DFT results

## yttrium gallium nitride (YGaN2) in P3m1, (11-20) facet, 3.5 Å thick layer
GGA-PBEsol results
ionization potential: 3.7 eV

## Ir-Co compound Ir2Co in I4/mmm, (1 1 0) facet, 9.4 Å thick layer
PBEsol+DMFT results
calculated band-gap energy: 0.0 eV

## AlGa5N4P2 in P3, neutral vacancy on the P sublattice (V_P) (next to 1 Al and 3 Ga), 36 atoms per supercell, pure elements as reference
rMS-RPBEl results
remark: doubtful: it includes the strain energy of another functional's geometry
defect formation enthalpy ΔHf: 2.2 eV

## barium hexafluoronickelate(IV), (11-20)-oriented film, thickness: approx. 11 Å
GGA-PBEsol results
ionization potential: 8.3 eV

## cesium silver selenide (CsAg3Se2) in C2/m, (1 0 0) facet, 7.6 Å thick layer
LDA results
electron affinity (EA): 3.6 eV

## Nb-Ru compound Nb2Ru in I4/mmm
HSE06 results
calculated band-gap energy: 0.0 eV

## hafnium zirconium tantalum sulfide (Hf2ZrTaS8) in P2/m, neutral vacancy on the S sublattice (V_S) (site 4 of 4), 24 atoms per supercell
r²SCAN results
density of states within about 0.4 eV of the Fermi energy: 0.216 states/eV per atom

## TaNbNi in Fmmm, (110) surface, 8.4 Å film
HSE12s results
workfunction: 4.1 eV

## Mg4Pt5Al in P4/mmm
GGA-PBEsol results
K0: 145 GPa

## Ti-Pd compound Ti5Pd in Cmmm
r²SCAN results
a-axis lattice constant: 4.411 Å
length of lattice vector b: 13.83 Å
lattice parameter c: 3.239 Å
theoretical density: 5.813 g cm⁻³
mean nearest-neighbor separation: 2.731 Å
shortest interatomic distance: 2.716 Å

## magnesium iridium silicide (Mg2IrSi2) in P4/mbm, (1 0 0) facet, 6.2 Å thick layer
HSE12s+SOC results
calculated band-gap energy: 0.0 eV

## Ga3N2P in Cm, As-for-N substitution (As_N) (site 3 of 4), on 1 of 12 sublattice sites
BEEF-vdW results
calculated maximum bandgap in the neighbourhood of the Fermi energy: 0.313 eV
calculated ε(lowest unoccupied) − ε(highest occupied): 0.313 eV

## Fe-Pt-Cu-Ni compound Fe2Pt2Cu5Ni in Pm
GGA-PBEsol results
calculated band-gap energy: 0.0 eV

## magnesium cobalt arsenide (MgCoAs) in Pnma, In-for-Mg substitution (In_Mg), on 1 of 8 sublattice sites
HSE06 results
density of states within about 0.4 eV of the Fermi energy: 0.175 states/eV per atom
spin polarization around the Fermi energy: 27.18 %
total spin moment ms of the cell: 12.17 μB
highest spin magnetic moment among all atomic sites: 1.646 μB

## strontium zinc oxide in Pnma, (0 1 0) facet, 5.0 Å thick layer
r²SCAN+D4 results
γ_surf: 1.7 J/m²

## hafnium niobium carbide (Hf2Nb3C5) in C2/m, Ta-for-Nb substitution (Ta_Nb) (site 1 of 2), on 1 of 9 sublattice sites
SOGGA results
remark: doubtful: it includes the strain energy of another functional's geometry
substitution energy: -0.2 eV